monoclinic Be<sub>2</sub>Cd<sub>3</sub>Hg<sub>5</sub>S<sub>2</sub>Te<sub>8</sub> (No. 6)
functional: HSE
calculated energy gap: 0.52 eV